DFT results

Within r2SCAN, Sr2MnBiO6 in Fm-3m is found to have a magnetization M of 0.34 μ_B/atom. PdNi in P-6m2 was studied in AM05, where its magnetization M equals 0.54 μ_B/atom. CuFeC$_2$O$_6$ in R-3 (-1.5% isotropic strain within the (0001) plane) was studied in WC, where its magnetization M equals 0.50 μ_B/atom. MgVPCl in P4/mmm (-0.75% isotropic strain within the (001) plane) was studied in PBE, where its magnetization M equals 0.00 μ_B/atom. A two-dimensional crystal of CrNbTe$_4$ (+4% equibiaxial in-plane strain) was studied in PBE, where its magnetization M equals 0.43 μ_B/atom. Within r2SCAN, Sc$_2$CrO$_5$ in Cmc2$_1$ is found to have a magnetization M of 0.25 μ_B/atom. Within PBEsol, MnAu$_2$ in I4/mmm is found to have a magnetization M of 1.32 μ_B/atom. Experiment gives it a saturation moment per atom of 1.16 μB (tetragonal, in a saturating field, field-induced ferromagnetic state, extrapolated to infinite field and 0 K, magnetization). Within PBE, TiCoGe in P-62m (+0.75% isotropic strain within the (0001) plane) is found to have a magnetization M of 0.11 μ_B/atom. Within PBEsol, Ni$_3$Cu in I4/mmm is found to have a magnetization M of 0.37 μ_B/atom. Within PBE, ZnMn$_2$Se$_4$ in Fd-3m is found to have a magnetization M of 1.13 μ_B/atom. Within RPBE, BaAgFeAs$_2$ in F222 is found to have a magnetization M of 0.00 μ_B/atom. Within PBE, BaMnSb$_2$ in I4/mmm (-2.4% isotropic strain within the (001) plane) (remark: not the ground state) is found to have a magnetization M of 1.04 μ_B/atom.